First-principles data

Formula  Space group  Case  Method  Remark  Result
hydroxylated α-Al2O3(0001) slab carrying 15.3 bridging OH groups per square nanometer of surface  -  Al atom (bonded to 3 O, and to O of the surface) of intact adsorbed Al(OiPr)3, adsorbate coverage of 0.73 per nm²  r2SCAN ΔSCF on r2SCAN+rVV10 geometries  its lab check passed, but had no case like this  Al 2p3/2 CLS relative to the substrate component 0.71 eV; initial-state component of the Al 2p3/2 binding energy shift with respect to the substrate line 0.36 eV; final-state term of ΔE_B(Al 2p3/2) relative to the substrate peak 0.35 eV
the reaction Rh(hfac)(CO)2* → Rh(hfac)(CO)* + CO* on Rh(111) precovered with 4.5 C2H5 per nm²  -  1.57 nm² cell, hfac: hexafluoroacetylacetonate  rev-vdW-DF2  this method missed its lab check on clean surfaces' barriers  reaction barrier measured from the adsorbed reactant 0.10 eV; E_TS − E(gas-phase reactant) -2.20 eV; ΔE_TS relative to the clean surface (gas-phase reference for both) 0.78 eV
amorphous In-Ga-Zn-O (In:Ga:Zn = 2:1:3)  -  O atom (of a hydroxyl; neighbours Zn at 1.97 Å (which has 4 O), Zn at 1.97 Å (4 O), Zn at 2.10 Å (4 O); H at 0.986 Å; 0.99 Å from the defect) at interstitial H (charge +1; as a hydroxyl; nearest metals Zn at 2.4 Å, Zn at 2.5 Å, Zn at 2.6 Å, Ga at 2.9 Å and Zn at 3.2 Å), 1 eV smearing, energy calibration from the experimental ZnO peak position  r2SCAN with a full core hole  not checked against measurements; a learned potential made the glass; includes a lasting rearrangement of the glass  oxygen K-shell absorption cross-section σ at the spectrum's only peak 1.59 Mb
hydroxylated monoclinic HfO2(-111), with 2.3 terminal OH and 2.3 bridging OH per nm²  -  reaction Ru(dmbd)(CO)3 → Ru(dmbd)(CO)2* + CO (neutral ligand's displacement; dmbd = 2,3-dimethylbutadiene), 1.31 nm² cell  RPBE//r2SCAN+rVV10  not checked against measurements; the barrier may be largely the molecule's release from another site  activation barrier relative to the adsorbed state 1.51 eV; apparent barrier referenced to separated reactants 2.07 eV; reverse barrier from the adsorbed products 0.33 eV; max(E_j − E_i) over all states i and later states j of the reaction path, including the desorbed state 2.07 eV
m-HfO2(010) with TiN(001) top and bottom electrodes  -  O atom (bonded to 1 Si at 1.68 Å, 2 Hf at 2.18 to 2.26 Å and 1 Ti at 2.34 Å; bonded to the added Si; 2.3 Å into the monoclinic HfO2(010) from the electrode's outer plane) at Si on Hf's site (3.1 Å into the monoclinic HfO2(010) from the electrode's outer plane) in a stack  LAK ΔSCF on r2SCAN geometries  atoms' shifts narrowly missed their lab check; one small model of the interface; the stack has a lower, rebuilt form; includes a wider rearrangement of the stack  O 1s core-level shift (CLS) referenced to the same atom in the defect-free cell 1.30 eV
oxygen-vacancy–fluorine complex near the interface of amorphous-Al2O3-capped monolayer MoS2  -  z = 1.5 Å into amorphous Al2O3, with z = 0 at interface 1  r2SCAN+rVV10  one site in one model; not checked against measurements  binding energy with respect to atomic F (positive = exothermic binding), q = +1 → +1 7.67 eV
silicon  -  complex formed by a substitutional Au impurity and a Mn interstitial, charge -1, spin 5/2, about C3v symmetry, nucleus: Si with 3 Si at 2.32 Å and 1 Au at 2.33 Å, 4.84 Å from the atom with the most spin  r2SCAN on HSE06 geometries  sensitive to the k-mesh; the isotropic part lacks core polarization  isotropic HFCC of ²⁹Si 4.07 MHz; anisotropic part b of the silicon-29 hyperfine interaction (where A∥ = a + 2b) 0.03 MHz
ZrF3-NHZr(OH)3 + OH⁻ reaction in water (Zr–N cleavage, cluster model of an oxidized Zr nitride surface)  -  hydrolysis in 1 M etchant with 3 extra explicit solvent waters  PBE0-D3(BJ)/SMD//B3LYP-D4  this method missed its lab check; the metal has fewer neighbors than in many solids, so may react far more easily than its film; the metal may hold too few waters; ωB97M-V's barriers on metals are below measured ones; forms with a further bridge, which can be much lower, were left out  activation free energy at 25 °C (largest rise from the reactants or any earlier minimum) 67.7 kJ/mol; log10 of the per-bond transition state theory rate in s⁻¹ at 25 °C in 1 M etchant 0.9
transition state of the gas-phase protolysis Cu(dmap)2 + HN(CH3)2 → Cu(N(CH3)2)(dmap) + Hdmap  -  doublet path; Hdmap: 1-dimethylamino-2-propanol, dmap: 1-dimethylamino-2-propoxide  ωB97X-D3(BJ)  -  magnitude of ν_imag 880 cm⁻¹; sum of Hirshfeld charges on the atoms of the first reactant 0.13 e; spin density summed over the first reactant's atoms 0.91
gas-phase ligand exchange Sc(Me-amd)Cp2 + Si2H6 → ScHCp2 + CH3NC(CH3)N(CH3)SiH2SiH3  -  Me-amd: N,N'-dimethylacetamidinate  ωB97X-D3(BJ)  -  R_Sc–N (reacting bond in reactant 1) 2.18 Å; MBO of the reacting Sc–N bond in reactant 1 1.16; Hirshfeld stockholder charge of the first reactant's scandium atom 0.42 e; length of the reacting Si–H bond in the second reactant 1.49 Å; Mayer bond order (MBO) of the reactive Si–H bond in the second reactant 0.95; q_Hirshfeld(Si) at the reaction site in reactant 2 0.2 e
short-circuited ZrB2/wz-Ga0.67Sc0.33N/ZrB2 heterostructure (Zr-terminated electrodes, all layers (0001)-oriented)  -  8 cation planes thick, ordered alloy with zigzag chains of the rarer cation, AlB2-type ZrB2 strained to fit the film, single domain, at the interface that the polarization points toward  r2SCAN+rVV10  not checked against measurements; an interface reacted; the film reconstructed here  interfacial separation (outermost film cations to first electrode plane) 2.74 Å; vertical buckling in the electrode's terminating layer at the interface 0.09 Å; QTAIM charge per unit area on the closer half of the electrode 10.48 e/nm²; average Bader charge of the film's outermost N atoms -1.73 e; maximum vertical offset Δz of the film's N from its outermost cations (positive toward the electrode) 1.45 Å
reaction [Ru(C6H4O2)2(H2O)2]⁻(aq) + C6H4O2²⁻(aq) ⇌ [Ru(C6H4O2)3]³⁻(aq) + 2 H2O  -  ligand, in any protonation state: catecholate  PBE0-D3(BJ)/SMD//B3LYP-D4 with no outer waters  the same calculation in ωB97M-V/SMD missed its lab check; the method's mean absolute error on like measurements is 10.0 log units  log10 K_assoc at T = 25 °C 19.3
4H-silicon carbide  P63mc, #186  complex formed by a substitutional Cl impurity at the C site and a H interstitial, C(h) site, total magnetization 1 μ_B (q = +1) and 0 μ_B (q = 0), metastable structure at q = +1  HSE06 hybrid DFT  such values missed their lab check  PL FWHM (0 K, hole capture, initial charge 0) 0.46 eV
(2×1) Si0.5Ge0.5(100) with one hydrogen atom chemisorbed on each atom of the surface dimers  -  etch step H(g) → H (on the site's neighbour Si), with none of the surface's bonds parted (the first reaction of H• near the Ge-Si back bond of (*Ge)(*Si)GeH2; once the site has reacted with 1 H2), near the site: one Si that starts bonded to Si at 2.35, Si at 2.37, Si at 2.38 and Ge at 2.39 Å, 1.22 nm² cell  r2SCAN+rVV10  one random arrangement of the alloy  r(Si–H) (newly formed bond, product) 1.57 Å
rutile SnO2  P42/mnm  Mo on Sn's site, charge 0, spin 1, about C2h symmetry, nucleus: Mo with 6 O at 2.01 to 2.06 Å, part of the defect and with the most spin  PBEsol on HSE06 geometries  transition-metal guests' couplings missed their lab check; not a gapped ground state in this method; the orbital term is left out, and may be large  A_iso(⁹⁵Mo) 37.7 MHz; anisotropic ⁹⁵Mo hyperfine constant b (A∥ = a + 2b) -11.1 MHz
Zn on Al's site near the interface of amorphous Al2O3 on amorphous InGaZnO4  -  5.0 Å into the amorphous Al2O3 from interface 1, at a site bonded to 5 O  HSE06 hybrid DFT  one site in one model  net spin magnetic moment in charge state +1 2 μB; Zn–O bond length, the shortest bond of the Zn atom, in charge state +1 1.913 Å; intrinsic atomic orbital (IAO) partial charge of Zn in charge state +1 1.59 e; largest Hirshfeld atomic magnetic moment, on O, in charge state +1 0.58 μB
reaction Ti(CH3CH(CH3)O)4* → Ti(CH3CH(CH3)O)3(CH3C(CH3)O)* + H* on Si-terminated C54-TiSi2(111) precovered with 7.7 CH3 per nm²  -  1.82 nm² surface supercell  r2SCAN+rVV10//rev-vdW-DF2  the same calculation in rev-vdW-DF2 missed its lab check on clean surfaces' barriers; the surface itself rearranges; an adsorbed state may be short-lived; a lower path may have been missed  reaction barrier measured from the adsorbed reactant 2.17 eV
zinc blende ZnO with Sc on 12.5% of the cation sites and compensating vacancies on 6.25% of the cation sites  -  stress-free, one quasi-random Zn39Sc6O48 cell  DFT-LDA  -  a-axis lattice constant 4.484 Å
gas-phase dissociative electron ionization of ScCl3(thf) with loss of Cl⁺, leaving neutral ScCl2(thf) and 2 outgoing electrons  -  thf: tetrahydrofuran  ωB97M-V//ωB97X-D3(BJ)  not checked against measurements  thermochemical threshold at 0 K 18.20 eV
hydroxylated (0001) surface of α-quartz SiO2 with 9.7 geminal silanol groups nm⁻²  -  etch step (*O)2SiF2 + HF(g) + NH3(g) → (*O)SiF3 + *OH + NH3(g) (HF breaking the Si-O back bond, with NH3 as the proton's relay), surface unit cell of 1.44 nm²  r2SCAN+rVV10  this method missed its lab check on barriers; a barrierless path may exist; a higher saddle may lie on the way; the saddle covers only a later part of the step  activation barrier relative to the adsorbed state 0.96 eV; energy of the TS referenced to the separated reactants -0.60 eV
interstitial Si near the interface of HfO2/SiO2 on Si(001)  -  2.2 Å into the amorphous SiO2 from interface 2, the first interface of SiO2 with HfO2, bonded to 4 O at charge +2, bonded to 2 O at charge 0, Fermi level at the VBM of Si, against Si  r2SCAN meta-GGA  one site in one model; includes a wider rearrangement of the stack; the defect moves or rebonds away from this site; not checked against measurements  ΔE_f, charge state 0 2.25 eV
Mg-doped Σ19 (116)[1-10] symmetric tilt grain boundary in bcc Mo  -  Mo substitutional site, 1.6 Å off the boundary plane, 1 solute/0.61 nm²  r2SCAN meta-GGA  this method missed its lab check  segregation energy from substitutional solution in bulk molybdenum (negative when the solute is bound) -0.87 eV
bare Al(111)  -  adsorbed product of the step N2H4 → NHNH2* + H* (N2H4 dissociates at a bond to H), coverage 0.91 per nm²  r2SCAN on r2SCAN+rVV10 geometries  the product may have lower forms  WF after adsorption 3.42 eV
reaction Al(CH3)3* → Al(CH3)2* + CH3* on Al/Ni-terminated NiAl(110) precovered with 3.0 (EtCp) per nm²  -  1.64 nm² surface supercell  rev-vdW-DF2  this method missed its lab check on clean surfaces' barriers; the saddle has no imaginary mode on a rigid slab; the layer rearranges into a higher form than its reference, and a lower one may exist  reverse E_a relative to isolated adsorbed products 0.26 eV